DFT results

Compound & Symmetry & Case & Method & Remark & ²⁹Si isotropic hyperfine coupling constant [MHz] & Anisotropic part b of the silicon-29 hyperfine interaction (where A∥ = a + 2b) [MHz] \\
\hline
4H-SiC & P6$_3$mc & antisite C on the Si sublattice neighboring antisite C on the Si sublattice (C$_\text{Si}$–C$_\text{Si}$), 4H polytype, charge +1, spin 1/2, on the quasi-cubic site of Si and the quasi-cubic site of Si, about C1 symmetry, nucleus: Si with 4 C at 1.87 to 1.90 Å, 1.9 Å from the atom with the most spin & DFT-HSE06 & the isotropic part lacks core polarization & 34.4 & 0.85 \\
beta-Si3N4 & P63/m & C on Si's site next to Mg on Si's site, charge -1, spin 1/2, about C1 symmetry, nucleus: Si with 4 N at 1.68 to 1.75 Å, 3.25 Å from the atom with the most spin & PBEsol on HSE06 geometries & the isotropic part lacks core polarization & 11.4 & -0.68 \\
diamond cubic Si & - & Ag substitutional (Ag$_\text{Si}$), charge +1, spin 1, about Cs symmetry, nucleus: Si with 3 Si at 2.33 to 2.36 Å and 1 Ag at 2.47 Å, 4.12 Å from the atom with the most spin, mean of 2 alike & PBEsol on HSE06 geometries & the ground state is unsure; the isotropic part lacks core polarization & -32.5 & -12.3 \\